Calculations on Zr₃Be₂Ge₂ [Immm] (spin-orbit: if heavy) with r²SCAN yield an electrical resistivity due to phonon scattering at 300 K in the direction of highest conductivity (r²SCAN plus any spin-orbit coupling correction) of 12.72 μΩ cm, a ρ_max/ρ_min over directions (r2SCAN, SOC-corrected where applicable) of 2.58, a r2SCAN Ziman electron-phonon resistivity at 77 K, SOC-corrected where applicable of 2.20 μΩ cm, a d ln ρe-ph/dT at T = 300 K (r2SCAN, SOC-corrected where applicable) of 0.399 % per K, a Drude relaxation time at 300 K of 19.0 fs and a Drude plasma frequency calculated with r2SCAN of 3.62 eV.